Computed values

At the PET-MAD-S 1.6 (machine-learned potential) level, Ti2NbVSi4 (Pmmm, No. 47) (-1.5% equibiaxial strain in (001)) shows a strain energy of 3.322 meV/atom and a half-trace of the in-plane stress tensor (compression negative) of -2.490 GPa.

According to r2SCAN, antiferroelectric PbZrO3 has an E_f of -2.77 eV/atom.